First-principles data

Formula	Symmetry	Case	Theory	Remark	Result
RbFeF6	No. 166	on the lattice of RbRuF6	r²SCAN	-	mean distance to the closest neighbouring atom 1.919 angstrom; average of the 6 shortest interatomic distances from the Fe site 1.762 angstrom
PuTl3	No. 221	-	HSE03	-	density of states N(E) averaged over approximately EF ± 0.4 eV 1.011 states/eV per atom; maximum spin magnetic moment on a single atom 5.343 μB
CrNi2Ga	No. 123	-	r²SCAN	-	calculated VBM–CBM gap 0.0 eV
C18H10Se2	No. 14	-	r2SCAN+D4	-	E_f 0.0 eV per atom
B2 IrAl	No. 221	-0.75% uniaxial strain along [001]	LDA	-	calculated VBM–CBM gap 0.0 eV
V6AlSn	No. 147	-	GGA-PBEsol	-	density of states N(E) averaged over approximately EF ± 0.4 eV 1.301 states/eV per atom; maximum phonon frequency at Γ (simulation cell) 381.8 cm-1; E − E(Pm-3 ordering) -15.86 meV/atom
nitrogen	No. 194	+1% biaxial strain in the (0001) plane	PBEsol+D3	-	electron band mass 1.83 m_e
VCu	No. 123	on the lattice of VRh	PET-OMat-S (machine-learned potential)	-	bulk elastic modulus 114 GPa
LaInOSe2	No. 39	-	PBEsol+D3(BJ)	-	E_f -1.9 eV per atom
EuNi2Ga	P63/mmc	-	HSE	-	E_f -0.4 eV per atom
C24H15F6O8SbS8	No. 2	-	SevenNet-l3i5+D3(BJ) (machine-learned potential)	without LO-TO splitting	maximum zone-center phonon frequency (no LO-TO splitting) 3546 cm-1
Mn6C	P-31m	-	HSE	-	bulk elastic modulus 340 GPa